crystal	symmetry	method	result	lab value
Li3TbY2S6	C2/m, #12	r2SCAN shifted to the HSE06 gap	refractive index at 589 nm normal to the ab plane 2.36; index of refraction along a at a wavelength of 589 nm 2.46; n (E ∥ b, λ = 589 nm) 2.46	-
NaPdF4	P2_1/c, #14	r2SCAN shifted to the HSE06 gap	refractive index n at 589 nm for polarisation normal to (100) 1.73; n (E ∥ b, λ = 589 nm) 1.95; refractive index for 589 nm light polarised parallel to the c-axis 2.06	-
CaMn3Cl8	R-3m, #166	r2SCAN+U+rVV10 shifted to the HSE06 gap	ordinary refractive index at 589 nm 1.82; refractive index for 589 nm light polarised parallel to the c-axis 1.78	-
Be2Cm2GeO7	P-421m	r2SCAN shifted to the HSE06 gap	ordinary refractive index at 589 nm 1.95; refractive index for 589 nm light polarised parallel to the c-axis 1.91	-
C16H11NO3	P-1, #2	r2SCAN+rVV10 shifted to the HSE06 gap	refractive index at 589 nm in a direction 44° from the a axis 1.43; principal index of refraction at λ = 589 nm with vibration direction 45° from c 1.97; refractive index at 589 nm for light polarized at 22° to b 2.23	-
Ag4Mn3O8	R32, #155	r2SCAN+U shifted to the HSE06 gap	ordinary refractive index at 589 nm 2.96; refractive index for 589 nm light polarised parallel to the c-axis 2.95	-
NaYIn4S8	R3m, #160	r2SCAN shifted to the HSE06 gap	ordinary refractive index at 589 nm 2.67; refractive index for 589 nm light polarised parallel to the c-axis 2.70	-
LaZn3As3	R-3, #148	r2SCAN shifted to the HSE06 gap	ordinary refractive index at 589 nm 4.44; refractive index for 589 nm light polarised parallel to the c-axis 5.02	-
Ca3Mn3N5	P-1, #2	r2SCAN shifted to the HSE06 gap	refractive index at 589 nm for light polarized at 59° to b 1.90; refractive index at 589 nm in a direction 30° from the a axis 3.04; principal index of refraction at λ = 589 nm with vibration direction 27° from c 3.56	-
Na3Ba3As2P	P-62m, #189	r2SCAN+rVV10 shifted to the HSE06 gap	ordinary refractive index at 589 nm 3.47; refractive index for 589 nm light polarised parallel to the c-axis 3.26	-
NaGd2WO6	C2/m, #12	r2SCAN+U shifted to the HSE06 gap	refractive index n for 589 nm light polarised nearly perpendicular to (010) 2.20; principal index of refraction at λ = 589 nm with vibration direction 5° from c 2.22; n (λ = 589 nm, E nearly ⊥ bc) 2.31	-
K2UCl5	Pnma, #62	r2SCAN+U shifted to the HSE06 gap	index of refraction along a at a wavelength of 589 nm 1.76; n (E ∥ b, λ = 589 nm) 1.79; refractive index for 589 nm light polarised parallel to the c-axis 1.77	-
gamma-NH4Br	-	r2SCAN+rVV10 shifted to the HSE06 gap	ordinary refractive index at 589 nm 1.76; refractive index for 589 nm light polarised parallel to the c-axis 1.74	NH4Br (cubic, Pm-3m): refractive index 1.7108 (single crystal, at 589.3 nm, 298 K); NH4Br (solid, Pm-3m): refractive index 1.672 (extrapolated to infinite wavelength)
C12H14O6	P2_1/c, #14	r2SCAN+rVV10 shifted to the HSE06 gap	n (λ = 589 nm, E nearly ⊥ bc) 1.63; n (E ∥ b, λ = 589 nm) 1.83; principal index of refraction at λ = 589 nm with vibration direction 4° from c 1.97	-
Rb2CoS2	Ibam, #72	r2SCAN+rVV10 shifted to the HSE06 gap	index of refraction along a at a wavelength of 589 nm 1.90; n (E ∥ b, λ = 589 nm) 1.90; refractive index for 589 nm light polarised parallel to the c-axis 2.08	-
β-NpBr3	-	r2SCAN+rVV10 shifted to the HSE06 gap	index of refraction along a at a wavelength of 589 nm 2.25; n (E ∥ b, λ = 589 nm) 2.05; refractive index for 589 nm light polarised parallel to the c-axis 2.13	-
C17H18N2O2	P-1, #2	r2SCAN+rVV10 shifted to the HSE06 gap	principal index of refraction at λ = 589 nm with vibration direction 32° from c 1.68; refractive index at 589 nm for light polarized at 34° to b 1.75; refractive index at 589 nm in a direction 33° from the a axis 2.26	-
RbLuMnS3	Cmcm	r2SCAN+rVV10 shifted to the HSE06 gap	index of refraction along a at a wavelength of 589 nm 2.34; n (E ∥ b, λ = 589 nm) 2.13; refractive index for 589 nm light polarised parallel to the c-axis 2.38	-
Eu2TeI2	P-3m1, #164	r2SCAN+rVV10 shifted to the HSE06 gap	ordinary refractive index at 589 nm 2.87; refractive index for 589 nm light polarised parallel to the c-axis 2.44	-
Rb3Ac3PuO8	R-3m	r2SCAN shifted to the HSE06 gap	ordinary refractive index at 589 nm 1.84; refractive index for 589 nm light polarised parallel to the c-axis 1.73	-
K3RhCl6	P2_1/c, #14	r2SCAN+rVV10 shifted to the HSE06 gap	principal index of refraction at λ = 589 nm with vibration direction 29° from c 1.84; n (E ∥ b, λ = 589 nm) 1.84; refractive index at 589 nm in a direction 11° from the a axis 1.86	-
Tl2ZrW3O12	R-3m, #166	r2SCAN shifted to the HSE06 gap	ordinary refractive index at 589 nm 2.33; refractive index for 589 nm light polarised parallel to the c-axis 2.38	-
CeOS	P4/nmm	r2SCAN shifted to the HSE06 gap	ordinary refractive index at 589 nm 3.69; refractive index for 589 nm light polarised parallel to the c-axis 3.75	-
C4H6AgN3	Pna2_1, #33	r2SCAN+rVV10 shifted to the HSE06 gap	index of refraction along a at a wavelength of 589 nm 1.85; n (E ∥ b, λ = 589 nm) 1.77; refractive index for 589 nm light polarised parallel to the c-axis 1.79	-